Q: What does r2SCAN+rVV10 give for a (0001)-oriented LuInS<sub>2</sub> surface in R-3m (remark: may be polar)?
A: The surface formation energy is 0.72 J/m2.

Task: estimate the r2SCAN result for a (0001)-oriented ScNbFe<sub>3</sub>Ni surface in R3m.
Answer: surface formation energy 2.33 J/m2

Q: What does r2SCAN give for a (112)-oriented ordered AcGa<sub>0.5</sub>Al<sub>0.5</sub>O<sub>3</sub> surface in P4/mmm?
A: The surface formation energy is 1.60 J/m2.

Task: estimate the r2SCAN+U result for a (001)-oriented BiFeO<sub>3</sub> surface in Pcca.
Answer: surface formation energy 0.73 J/m2

Task: estimate the r2SCAN result for a (110)-oriented Li<sub>2</sub>MgCl<sub>4</sub> surface in Fd-3m.
Answer: surface formation energy 0.31 J/m2

Task: estimate the r2SCAN result for a (0001)-oriented Pt<sub>8</sub>Ge surface in P-31m.
Answer: surface formation energy 1.45 J/m2

Task: estimate the r2SCAN+rVV10 result for a (01-11)-oriented CaMgS<sub>2</sub> surface in P3m1.
Answer: surface formation energy 0.61 J/m2

Task: estimate the LDA result for a (21-30)-oriented LaOs surface in P6<sub>3</sub>/mmc.
Answer: surface formation energy 1.30 J/m2